Simulation summary

AlSi [P21/m] was studied in HSE06 hybrid DFT (remark: doubtful: it includes the strain energy of another functional's geometry), where its E$_{form}$ equals 0.2 eV/atom.
Within SevenNet-0 (machine-learned potential), CaBiO3 [R3] (at 10 GPa) is found to have a mean atomic volume of 14 Å3/atom.
Within HSEsol, Tl$_{2}$Ga$_{2}$AlN$_{5}$ [R3m] is found to have a calculated band-gap energy of 0.4 eV.
CsZnSb [P$\bar{6}$m2] was studied in DFT (PBEsol), where its K$_{0}$ equals 27 GPa.
Ba$_{3}$Rh$_{6}$Zn$_{2}$Cd [C2/m] was studied in DFT-LDA, where its electronic DOS in a window of about ±0.4 eV centered on the Fermi energy equals 0.817 states/eV per atom.
Within DFT (PBEsol), RuPdP [F$\bar{4}$3m] is found to have a K$_{0}$ of 236 GPa.
monoclinic La3Y2LuSb3As3 [Cm, No. 8] was studied in DFT (PBEsol), where its calculated band-gap energy equals 0.0 eV.
Within HSE06 hybrid DFT, Y$_{2}$TeH$_{4}$ [R$\bar{3}$m] (remark: doubtful) is found to have a conduction-band effective mass of 0.99 m_0.